Simulation summary

Ru in P63/mmc, F-O pair (F off-centre on a vacant Ru site and interstitial O), 96-site supercell, 3.32 Å apart, sharing no host neighbours, F beside 3 Ru, O beside 4 Ru | r2SCAN meta-GGA | shortest O-Ru interatomic distance: 1.87 Å